First-principles data

r2SCAN on HSE06 geometries gives cobalt substituting for boron in zinc blende boron nitride (charge +1, spin 1/2, about Cs symmetry, nucleus: N with 3 B at 1.56 to 1.57 Å and 1 Co at 1.75 Å, 1.75 Å from the atom with the most spin, mean of 2 alike) a quadrupole coupling eQVzz/h of ¹⁴N of 1.85 MHz and a net spin on the atom (in its Voronoi cell) of -0.010 electrons.

r2SCAN on HSE06 geometries predicts that Be on Al's site next to Mg on Al's site in wurtzite AlN (space group P63mc) (charge -1, spin 1/2, about Cs symmetry, nucleus: N with 1 Be at 1.83 Å, 2 Al at 1.90 Å and 1 Mg at 2.20 Å, with the most spin) has a quadrupole coupling eQVzz/h of ¹⁴N of 4.87 MHz and a net spin on the atom (in its Voronoi cell) of 0.617 electrons.

r2SCAN on HSE06 geometries gives a zinc–zinc defect pair (Zn$_\text{Ga}$–Zn$_\text{Ga}$) in wurtzite gallium nitride (charge 0, spin 1, about Cs symmetry, nucleus: N with 2 Ga at 1.93 Å and 2 Zn at 2.06 Å, with the most spin) (remark: probably depends on the cell's size) a quadrupole coupling eQVzz/h of ¹⁴N of 1.92 MHz and a net spin on the atom (in its Voronoi cell) of 0.465 electrons.

r2SCAN on HSE06 geometries gives a boron–silicon defect pair (B$_\text{Si}$–Si$_\text{N}$) in beta-silicon nitride (charge +1, spin 1/2, on the N site with 3 Si at a mean 1.73 Å, about C1 symmetry, nucleus: N with 1 B at 1.55 Å and 2 Si at 1.74 to 1.75 Å, 2.54 Å from the atom with the most spin) a quadrupole coupling eQVzz/h of ¹⁴N of -1.93 MHz and a net spin on the atom (in its Voronoi cell) of 0.120 electrons.